First-principles data

Within HSE06 on r2SCAN geometries, an In atom (bonded to 6 O; 3.33 Å from the defect) at an O vacancy holding one H (charge +1; as H on metal; the missing O was bonded to 1 In, 1 Ga and 2 Zn; nearest metals Zn at 1.9 Å, Zn at 2.0 Å, Ga at 2.1 Å, In at 2.4 Å and In at 3.3 Å) in amorphous In-Ga-Zn oxide (In:Ga:Zn = 2:3:1) (remark: such values missed their lab check, which had only other elements; a learned potential made the glass) is found to have a C_Q (e²qQ/h) of ¹¹⁵In of 163 MHz.
The reaction Hf* + 4 F* + HNMe2(g) → HfF3(NMe2)(g) + HF(g) at the added Hf atom (originally bonded to 6 F) on HfF₄(100) with an extra HfF₄ formula unit (surface unit cell of 1.52 nm²) was studied in ωB97M-V//r2SCAN+rVV10 (remark: r2SCAN+rVV10 missed its lab check on which materials etch), where its net reaction energy per atom removed equals 3.26 eV.
Within RPBE on r2SCAN geometries, amorphous W₃₉Si₂₃N₃₈ with one W atom replaced by B (arithmetic mean over sites) (remark: not checked against measurements; a learned potential made the glass) is found to have a substitution energy relative to bulk B and bulk W of 0.47 eV.
An In atom (with a share of the trapped electrons; neighbours O at 2.25, 2.27, 2.31, 2.36 and 2.41 Å; nearest metal Zn at 3.03 Å; 1.91 Å from the defect) at an O vacancy (charge 0; the missing O was bonded to 3 In; nearest metals In at 1.9 Å, In at 2.0 Å, In at 2.6 Å, Ga at 2.7 Å and Ga at 3.2 Å) in amorphous mixed oxide of indium, gallium and zinc in the atomic proportions 2:1:3 was studied in LAK on r2SCAN geometries (remark: such values missed their lab check, which had only other elements; a learned potential made the glass), where its C_Q (e²qQ/h) of ¹¹⁵In equals 157 MHz and its EFG asymmetry parameter η equals 0.64.
Within r²SCAN, Co at the Σ3 (111)[1-10] symmetric tilt grain boundary (coherent twin) in fcc Ir (1.3 solute atoms per nm²) (remark: this method missed its lab check) is found to have a solute segregation energy from its most stable site in bulk Ir to the most favourable segregation site (negative for exothermic segregation) of -0.11 eV.
Within LC-ωPBE-D3(BJ)/SMD//B3LYP-D4, the GeH₂(OH)-SGeH₃ + H₂O₂ reaction in water (Ge–S bond oxidation, cluster model of GeS₂) (1 M etchant, +3 explicit H2O, multi-step oxidation) (remark: this method missed its lab check; B3LYP-D4 and ωB97M-V disagree, so the saddle may be misplaced) is found to have a log10 of the Eyring rate constant per bond (s⁻¹) at 25 °C and 1 M etchant of -19.4.
a lone B ad-atom on W(100) was studied in transition-state theory on RPBE with r2SCAN+rVV10's prefactor (remark: the same calculation in r2SCAN+rVV10 missed its lab check on barriers), where its hopping rate per path in the easiest direction at 25 °C equals 1.3e-21 s⁻¹, its hopping rate per path in the easiest direction at 100 °C equals 9.1e-15 s⁻¹, its hopping rate per path in the easiest direction at 250 °C equals 5.9e-07 s⁻¹ and its hopping rate per path in the easiest direction at 400 °C equals 0.013 s⁻¹.
Within r²SCAN, an In atom (neighbours O at 2.08, 2.08, 2.10, 2.18 and 2.26 Å; nearest metal Ga at 3.13 Å; 5.1 Å from the defect) at an O vacancy holding one H (charge 0; as H on metal; the missing O was bonded to 3 In and 1 Zn; nearest metals In at 1.9 Å, In at 2.4 Å, Zn at 2.5 Å, In at 2.6 Å and Zn at 3.6 Å) in amorphous mixed oxide of indium, gallium and zinc in the atomic proportions 4:2:3 (remark: a learned potential made the glass; it may ionize in a larger cell; this form is never the stable one in HSE06) is found to have a s-like net spin within the atom's PAW radius of 0.005 electrons, a p component of the local spin magnetization in the PAW sphere of 0.002 electrons and a nd↑ − nd↓ in the atom's PAW sphere of 0.000 electrons.
A pair made of a Mg-for-In substitution and a Sn-for-In substitution in bixbyite indium(III) oxide (Ia3̄, no. 206) (charge +1, spin 1/2, on the In site with 6 O at a mean 2.18 Å and the In site with 6 O at a mean 2.19 Å, about C1 symmetry, nucleus: In with 6 O at 2.13 to 2.27 Å, 4.64 Å from the atom with the most spin) was studied in DD-PBE0 on HSE06 geometries, where its e²Qq/h of ¹¹⁵In equals 89.3 MHz and its spin-up minus spin-down electron count in the atom's Voronoi cell equals 0.001 electrons.
the aqueous cleavage of the Si-N bond of SiCl(OH)2-NHSiH3 (a cluster model of nitride with leftover Cl) by F⁻ with NH4⁺ (explicit solvation by 3 extra waters, 1 molar etchant in preassociated form, associative channel) was studied in LC-ωPBE-D3(BJ)/SMD//B3LYP-D4 (remark: this method missed its lab check), where its Gibbs free energy of association of the separated reactants into the reactant complex at 25 °C equals 8.3 kJ mol⁻¹, its relative Gibbs energy of TS1 (Si-F formation, 25 °C, separated reactants taken as zero) equals 34.2 kJ mol⁻¹, its relative Gibbs energy of intermediate 1 (adduct, 25 °C, separated reactants = 0) equals -5.2 kJ mol⁻¹, its Gibbs energy ΔG of transition state 2 (transfer of hydrogen) relative to the infinitely separated reactants at 25 °C equals 53.3 kJ mol⁻¹, its ΔG of the second intermediate vs. separated reactants (adduct, 25 °C) equals 18.5 kJ mol⁻¹ and its ΔG‡ for H transfer via TS3 measured from the separated reactants at 25 °C equals 23.1 kJ mol⁻¹.
monolayer Ga₂Se₂Te in the α-In₂Se₃ structure with atomic sequence Se–Ga–Se–Ga–Te from bottom to top (polarization-flipped form with the fourfold metal on top, at the lattice of the polar form with the fourfold metal at the bottom) was studied in GGA-PBEsol (remark: not checked against measurements), where its electrostatic potential step ΔV (upper minus lower vacuum) equals 1.358 V.
A pair made of a Si-for-Zr substitution and a Si-for-Zr substitution in monoclinic zirconium dioxide (charge -1, spin 1/2, about C1 symmetry, nucleus: Zr with 7 O at 2.03 to 2.31 Å, 5.79 Å from the atom with the most spin) was studied in DD-PBE0 on HSE06 geometries (remark: hardly checked against measurements for such a metal; this charge is never the stable one; the orbital term is left out, and may be large; the isotropic part lacks core polarization), where its anisotropic component (A∥ − A_iso)/2 of the ⁹¹Zr hyperfine tensor equals 0.59 MHz.
Within r²SCAN, a Mo atom (bonded to 1 H at 1.78 Å and 10 Mo at 2.69 to 3.15 Å; bonded to the added H; in the electrode's outer plane) at H on O's site (1.8 Å into the monoclinic HfO2(010) from the electrode's outer plane) in a stack of m-HfO₂(010) clad between Mo(110) electrode layers (remark: one small model of the interface; atoms move off their sites) is found to have a molybdenum net charge from Bader partitioning of the ground-state density of 0.07 e.
In diffusion via vacancies in NbAl₃ (niobium trialuminide) (I4/mmm, no. 139) (substituting for Al, as a complex with a vacant Al site) was studied in optB86b-vdW on r2SCAN geometries (remark: the same calculation in r2SCAN missed its lab check), where its diffusion activation energy at constant vacancy concentration equals 0.69 eV.
A P atom (bonded to 3 O and C) of intact adsorbed BuPO3H2 on adsorbate-free Mo(110) (adsorbed at a surface density of 0.65 × 10¹⁴ per cm²) was studied in r2SCAN ΔSCF on r2SCAN+rVV10 geometries (remark: its lab check passed, but had no case like this), where its P 2p3/2 core-level binding energy (CLBE, Fermi-level reference, aligned to one measured peak) equals 134.44 eV.
A pair made of Pt on a lattice site and S on a lattice site in Si (silicon) (charge +1, spin 1/2, about C1 symmetry, nucleus: Si with 4 Si at 2.35 to 2.37 Å, 5.97 Å from the atom with the most spin) was studied in DD-PBE0 on HSE06 geometries, where its spin-up minus spin-down electron count in the atom's Voronoi cell equals 0.025 electrons.
the fourth intermediate in the aqueous cleavage of the Si-N bond of Si(NH2)2-NH in the ring Si(NH2)2NH(SiH2NH)3 (a cluster model of silicon nitride) by acid hydrolysis with H3O⁺ (3 further explicit waters, etchant at 1 mol/L, associative path; at this point: adduct) was studied in B3LYP-D4/C-PCM, where its length of the Si–N bond to the leaving group equals 1.977 Å, its new Si–O bond length equals 1.657 Å and its angle θ between the newly formed bond and the bond to the leaving group (LG) equals 88 degrees.
Within optB86b-vdW on r2SCAN geometries, Be impurity in TiSi (titanium monosilicide) (Pnma, no. 62) (chemical potentials bounded by the elemental phases or spontaneous vacancy formation, competing compounds not considered) (remark: the same calculation in r2SCAN missed its lab check) is found to have a Q (V_Si mechanism, equilibrium, Ti-rich, from the most stable site) of 3.94 eV and a Q (V_Si mechanism, equilibrium, Si-rich, from the most stable site) of 5.48 eV.
P_In near the interface of Al₂O₃ on InP(001) with In termination (0.9 Å into the InP from interface 1, the upper cation-terminated (001) face of InP against Al2O3, at a site bonded to 2 O + 2 P, Fermi level at the VBM of InP, against black P and tetragonal In) was studied in HSE06 (remark: one site in one model; a hybrid's energy for a metal is a doubtful reference; not checked against measurements), where its formation energy of the defect with charge q = +2 equals -1.62 eV.
The band of the Al-O stretch of OH bonded to two Al and Ru (one mode per cell) at the reacting site after the step O-H* + RuCp2 → O-Ru(C5H5)* + CpH on hydroxylated (0001) surface of α-Al₂O₃ at a bridging OH coverage of 15.3 nm⁻² (1.4 nm² supercell) was studied in GGA-PBEsol (remark: not checked against measurements; the product may have lower forms; less sure, as it couples to atoms that were held), where its IR intensity per cell with the field normal to the surface equals 54 km/mol.
Within r2SCAN+rVV10//rev-vdW-DF2, the surface reaction SiH₄(a) → SiH₃(a) + H(a) on the Si termination of Mo₃Si(110) in the presence of 17.7 preadsorbed Si atoms per nm² (1.35 nm² surface supercell) (remark: the same calculation in rev-vdW-DF2 missed its lab check on clean surfaces' barriers; the surface itself rearranges; the layer rearranges into a lower form than its reference; the saddle has no imaginary mode on a rigid slab; the search may have missed a lower arrangement of the layer) is found to have an ETS − E(separately adsorbed products) of 1.62 eV.
Within r2SCAN+rVV10, initially bare GaAs(110), after adsorbing 3.0 H per nm² (1.35 nm² cell) (remark: this method missed its lab check on level shifts) is found to have a change in vacuum level on surface modification, aligned to the potential in the slab interior of -0.09 eV.
An O atom (bonded to 1 Ga and 2 Zn; to 1 Ga and 3 Zn without the defect; 2.10 Å from the defect) at interstitial H (charge +1; as a hydroxyl; nearest metals Ga at 2.4 Å, Zn at 2.6 Å, Zn at 2.9 Å, Ga at 3.2 Å and Zn at 3.2 Å) in gallium zinc oxide (amorphous, 1 Ga per 1 Zn) was studied in HSE06 on r2SCAN geometries (remark: such values missed their lab check; a learned potential made the glass; includes a lasting rearrangement of the glass), where its ¹⁷O NMR quadrupolar coupling parameter C_Q equals -3.95 MHz.
a lone Ru adatom on an octahedrally coordinated (1T) HfSe₂ monolayer was studied in r2SCAN+rVV10 (remark: this method missed its lab check on barriers; the search for paths was incomplete; assumes that the spin changes freely along the path), where its adatom migration barrier for hopping in the most favorable direction equals 0.948 eV.